Crystal, Space group, Case, Method, Work function [eV]
Cr₂Zr(001) surface, Cmcm, "outermost layer half a layer of Cr, subsurface Zr", DFT (r2SCAN), 3.11